Calculated properties

HfNbTi2N2 (space group Pm), on the lattice of HfZrTi2N2
functional: WC
density of states within about 0.2 eV of the Fermi level: 0.496 states/eV per atom

tetragonal Ag₃BiS₄ (space group I4̄2m)
functional: mBEEF
remark: doubtful: it includes the strain energy of another functional's geometry
energy of formation: -0.1 eV/atom

trigonal InGaTe (space group P3m1), uniaxial [0001] strain of +1%
functional: GGA-PBEsol
volume: 26 Å³/atom

tetragonal CaTl₂GeSe₄ (space group I4̄2m)
functional: GGA-PBEsol
hole mass (harmonic mean over directions): 0.386 m_e
elastic constant C11: 43.70 GPa
elastic constant C12: 13.77 GPa
elastic constant C13: 20.55 GPa
elastic constant C33: 67.77 GPa

rhombohedral Na₂SrGeBr₆ (space group R3)
functional: GGA-PBEsol
mean electron mass: 1.11 m_e

ZnCdSSe (space group Cm)
functional: rev-vdW-DF2
energy of formation: -0.7 eV/atom

SnCd2Zn2Te5 (space group R3m)
functional: SCAN
computed band gap: 0.8 eV

trigonal TiMoS₂Te₂ (space group P3m1)
functional: HSE06+D3(BJ)
computed band gap: 0.2 eV

monoclinic NiBi₂ (space group C2/m), P = 1.5 GPa
functional: PET-OMAD-S (machine-learned potential)
lowest optical phonon at the zone centre (negative if imaginary): 56.01 cm⁻¹

orthorhombic RhCu₃ (space group Pmmm)
functional: GGA-PBEsol
lowest optical phonon at the zone centre (negative if imaginary): 116.9 cm⁻¹
electron-phonon coupling constant λ: 0.326
electrons' mean free path at 300 K: 7.954 nm

Sn7Si9 (space group R3m)
functional: GGA-PBEsol
density of states within about 0.4 eV of the Fermi level: 0.173 states/eV per atom
shear modulus (Hill average): 30.41 GPa
Young's modulus (Hill average): 78.25 GPa
elastic constant C11: 100.0 GPa
elastic constant C12: 44.02 GPa
elastic constant C13: 33.69 GPa

tetragonal NbCoGa₂ (space group P4/mmm), fixed VCoGa₂ cell
functional: r²SCAN
mean distance to the nearest neighbour: 2.484 Å
mean distance from the Nb site to its 12 nearest neighbours: 2.752 Å

cubic TaPtAl (space group F4̄3m)
functional: GGA-PBEsol
volume: 18 Å³/atom

tetragonal SrHg₂In₂ (space group I4/mmm)
functional: GGA-PBEsol
lowest optical phonon at the zone centre (negative if imaginary): 33.91 cm⁻¹

monoclinic Cs₂BrClF₄ (space group P2/m)
functional: r2SCAN+D3(BJ)-ATM
mean electron mass: 3.03 m_e

tetragonal ordered Ba₀.₅Sr₀.₅PbO₃ (space group I4̄2m)
functional: HSE
computed band gap: 0.6 eV